{"compound": "low-cristobalite SiO2(101) (single-silanol coverage: 4.9 nm⁻²)", "system": "band of the antisymmetric deformation of CH3 bonded to Al (4 modes per cell) at the reacting site after the step Hf-O-H* + AlMe3 → Hf-O-AlMe2* + CH4 (earlier: HfCl4 binds at O-H and loses Cl as HCl, then H2O replaces the grafted group's Cl with OH, releasing HCl (three times)), cell area 1.6 nm²", "method": "DFT (PBEsol)", "remark": "not checked against measurements; the product may have lower forms", "infrared band strength per cell for out-of-plane polarisation [km/mol]": 1.7}